MgZnO2 (Cm, #8), +1.6% biaxial strain parallel to (001), zero out-of-plane strain; DFT (r2SCAN); energy difference ΔE with respect to the unstrained lattice: 5.562 meV/atom; half-trace of the in-plane stress tensor (compression negative): 4.682 GPa
TaNb2Mn3 (I4/mmm), I4/mmm order with 67% unlike pairs; DFT (r2SCAN); volume: 14.2 Å^3/atom